formula	symmetry	functional	result
CuCoAl2	P4/mmm	SevenNet-l3i5 (machine-learned potential)	C44 74.98 GPa; polycrystalline Poisson's ratio ν (Hill average) 0.389; longitudinal sound velocity v<sub>l</sub> (polycrystalline) 6.145 km/s; aggregate shear-wave velocity V<sub>S</sub> 2.621 km/s; θ<sub>D</sub> from the mean sound velocity 380.6 K
SrPtIn<sub>6</sub>	#123	MACE-MPA-0 (machine-learned potential)	C44 16.93 GPa; polycrystalline Poisson's ratio ν (Hill average) 0.333; longitudinal sound velocity v<sub>l</sub> (polycrystalline) 3.084 km/s; aggregate shear-wave velocity V<sub>S</sub> 1.542 km/s; θ<sub>D</sub> from the mean sound velocity 171.8 K
Ba<sub>2</sub>Zr<sub>2</sub>O<sub>5</sub>	#123	r2SCAN	C44 68.36 GPa; polycrystalline Poisson's ratio ν (Hill average) 0.227; longitudinal sound velocity v<sub>l</sub> (polycrystalline) 6.039 km/s; aggregate shear-wave velocity V<sub>S</sub> 3.587 km/s; θ<sub>D</sub> from the mean sound velocity 466.3 K
BaZrP<sub>2</sub>	#166	PET-MAD-S 1.6 (machine-learned potential)	C44 62.69 GPa; polycrystalline Poisson's ratio ν (Hill average) 0.218; longitudinal sound velocity v<sub>l</sub> (polycrystalline) 5.400 km/s; aggregate shear-wave velocity V<sub>S</sub> 3.242 km/s; θ<sub>D</sub> from the mean sound velocity 365.1 K
In<sub>4</sub>Al<sub>3</sub>P<sub>2</sub>As<sub>5</sub>	#160	PET-MAD-S 1.6 (machine-learned potential)	C44 28.22 GPa; polycrystalline Poisson's ratio ν (Hill average) 0.286; Vickers hardness predicted by an empirical model 4.794 GPa; longitudinal sound velocity v<sub>l</sub> (polycrystalline) 4.807 km/s; aggregate shear-wave velocity V<sub>S</sub> 2.630 km/s; θ<sub>D</sub> from the mean sound velocity 297.6 K
ordered Mg<sub>0.125</sub>Zn<sub>0.875</sub>S<sub>0.5</sub>Se<sub>0.5</sub>	#156	PET-OMat-S (machine-learned potential)	C44 22.37 GPa; polycrystalline Poisson's ratio ν (Hill average) 0.304; longitudinal sound velocity v<sub>l</sub> (polycrystalline) 4.722 km/s; aggregate shear-wave velocity V<sub>S</sub> 2.503 km/s; θ<sub>D</sub> from the mean sound velocity 296.0 K
Cd<sub>2</sub>Hg<sub>4</sub>S<sub>3</sub>Se<sub>3</sub>	#156	Stillinger-Weber (force field)	C44 22.76 GPa; polycrystalline Poisson's ratio ν (Hill average) 0.312; longitudinal sound velocity v<sub>l</sub> (polycrystalline) 3.620 km/s; aggregate shear-wave velocity V<sub>S</sub> 1.891 km/s; θ<sub>D</sub> from the mean sound velocity 211.5 K
Cr2FePt9	P4/mmm	PET-OMat-S (machine-learned potential)	C44 109.1 GPa; polycrystalline Poisson's ratio ν (Hill average) 0.301; longitudinal sound velocity v<sub>l</sub> (polycrystalline) 4.073 km/s; aggregate shear-wave velocity V<sub>S</sub> 2.175 km/s; θ<sub>D</sub> from the mean sound velocity 293.7 K